Simulation summary

## TaNbO3 in Cm, neutral O interstitial, 30-atom cell, from the pure elements
DFT (PBEsol) results
remark: doubtful: a reported test of magnetic order or of stability may not show what is said of it
E_f: -0.1 eV

## Ni4Pt2GeSi5 in Pm
DFT (PBE) results
formation enthalpy: -0.4 eV/atom